formula; system; method; remark; result
hydroxylated (001) face of anatase-phase TiO₂ bearing 4.7 terminal OH groups per square nanometer; "C atom (in C7H20NSi, which has no bond to the surface; bonded to 2 H, N and C; one of 2 alike) of reacted SiMe3(NEt2) (turned into C7H20NSi (with H from the slab, with no bond to the surface)), coverage 0.78 per nm²"; HSE06 ΔSCF on r²SCAN+rVV10 geometries; "its lab check passed, but had no case like this; the real surface's full reconstruction is left out; other products may be lower"; C 1s binding energy (referenced to the vacuum level of the adsorbate-free surface, calibrated to one measured line) 292.30 eV
clean Ta(110); "C atom (in C3H7O; bonded to 3 H and C; one of 2 alike) of reacted iPrOH (split into C3H7O (on Ta) and H (on Ta)), coverage 0.81 per nm²"; r²SCAN ΔSCF on r²SCAN+rVV10 geometries; other products may be lower; C 1s BE (vs. EF, one-point calibration to experiment) 284.85 eV
TMS-functionalized α-cristobalite SiO₂(101) with 2.4 O-TMS and 2.4 OH per nm²; "C atom (in a molecule with no bond to the surface; bonded to 3 H and C; one of 8 alike) of intact adsorbed Hf(NEt2)4, coverage 0.61 per nm²"; HSE06 ΔSCF on r²SCAN+rVV10 geometries; "its lab check passed, but had no case like this; one of several forms of this termination"; C 1s binding energy (referenced to the vacuum level of the adsorbate-free surface, calibrated to one measured line) 289.40 eV
bare β-Si₃N₄ (0001) surface; "C atom (bonded to 3 H and C; 3.5 Å above the adsorbate-free surface's top heavy atom; one of 3 alike) of intact adsorbed Si(OEt)4, coverage 0.67 per nm²"; r²SCAN ΔSCF on r²SCAN+rVV10 geometries; "its lab check passed, but had no case like this; the surface is metastable, as it has a lower form; partly dissociated, with a bond stretched by over 18%"; C 1s binding energy (referenced to the vacuum level of the adsorbate-free surface, calibrated to one measured line) 290.81 eV
clean Mo(110); "C atom (bonded to H and 2 C, and to 2 Mo of the surface; one of 2 alike) of intact adsorbed (benzene)(1,3-cyclohexadiene)ruthenium, coverage 0.89 per nm²"; r²SCAN ΔSCF on r²SCAN+rVV10 geometries; "its lab check passed, but had no case like this; partly dissociated, with a bond stretched by over 18%"; C 1s BE (vs. EF, one-point calibration to experiment) 284.32 eV
chlorinated α-Al₂O₃(0001) (5.1 terminal Cl/nm², 5.1 bridging OH/nm²); "C atom (in C4H10AlO; bonded to H, O and 2 C) of the adsorbed product of the step O-H* + AlMe2(OiPr) → O-AlMe(OiPr)* + CH4, coverage 0.73 per nm²"; PBEsol ΔSCF on r²SCAN+rVV10 geometries; "its lab check passed, but had no case like this; the product may have lower forms"; C 1s binding energy (referenced to the vacuum level of the adsorbate-free surface, calibrated to one measured line) 292.86 eV
am-InGaZnO₄ with a surface OH concentration of 6.9 per nm²; "C atom (bonded to 3 H and N; C-N 1.46 Å; one of 2 alike) of intact adsorbed Hf(NEtMe)4, coverage 0.43 per nm²"; PBEsol ΔSCF on r²SCAN+rVV10 geometries; "its lab check passed, but had no case like this; one small patch, and a learned potential made the glass; the surface is metastable, as it has a lower form; at best metastable, as a reacted form is lower"; C 1s binding energy (referenced to the vacuum level of the adsorbate-free surface, calibrated to one measured line) 289.75 eV
bare hexagonal La2O3(0001); "C atom (bonded to H, 2 C and Hf; one of 5 alike) of intact adsorbed HfCp(NMe2)3, coverage 0.83 per nm²"; r²SCAN ΔSCF on r²SCAN+rVV10 geometries; "its lab check passed, but had no case like this; a little less sure, as it converged slowly"; C 1s binding energy (referenced to the vacuum level of the adsorbate-free surface, calibrated to one measured line) 288.96 eV